Calculated properties

Compound, System, Theory, Remark, "d_H-C (new bond, product state) [Å]", "d_Ru-O (new bond, product state) [Å]"
"amorphous WO₃ with an OH density of 4.1 nm⁻², as a model of native W oxide", "reaction O-H* + Ru(dmbd)(CO)3 → O-Ru(CO)3(dmbd·H)* (Ru(dmbd)(CO)3 = tricarbonyl(2,3-dimethylbutadiene)ruthenium), simulation cell cross-section 1.46 nm²", r2SCAN+rVV10, one patch of a glass that a learned potential made, 1.08, 2.18